{"formula": "2H-aluminum nitride", "case": "point defect Ca_Al, q = +1, S = 1, approx. Cs point group", "xc": "r²SCAN on HSE06 geometries", "net spin on all the Al atoms [electrons]": -0.01, "net spin on all the Ca atoms [electrons]": 0.10, "net spin on all the N atoms [electrons]": 1.91}